Formula; Space group; Functional; Result
tetragonal Au2PtCs4; I-42d; HSE; calculated band gap Eg 2.04 eV
Ce2Ir2In; P4/mbm; r²SCAN; V/N 21.8 Å^3/atom